First-principles data

Within r²SCAN+rVV10, a free-standing Hf$_{0.5}$Zr$_{0.5}$O$_{2}$ slab (parent phase: tetragonal P42/nmc, orientation: (112), cation layers: 8) (indexed on a 3.6 × 3.6 × 5.2 Å cell, Hf and Zr in alternate planes, at +1.5% biaxial strain, bare) (remark: not checked against measurements; it may have no barrier to the lower form; only metastable) is found to have a mean cation–O bond length for 2-coordinate O at the surface of 1.98 Å, an average Bader charge of 2-fold coordinated surface O of -1.25 e, a mean cation–O bond length for 3-coordinate O at the surface of 2.14 Å and an average Bader charge of 3-fold coordinated surface O of -1.33 e.